Calculated properties

TaRuP (Pnma)
functional: BLYP
N(E) within ~0.4 eV of E$_F$: 0.361 states/eV per atom